First-principles data

| formula | symmetry | system | theory | result |
|---|---|---|---|---|
| Sn₅Si₂C | P3m1 | - | HSE | calculated band gap Eg 0.00 eV |
| MnCoNiSn | F4̄3m | constrained to the MnCoNiAl lattice | HSE | density of states within about 0.2 eV of the Fermi energy 0.110 states/eV per atom; near-EF spin polarization 99.57 %; largest local magnetic moment (spin contribution) 3.928 μB |